HISS gives interstitial oxygen in amorphous indium gallium zinc oxide (In:Ga:Zn = 2:1:1) (remark: a learned potential made the glass; not checked against measurements, and a related check on crystals missed) a standard deviation over sites of the transition level above valence band (0/-2) of 0.16 eV.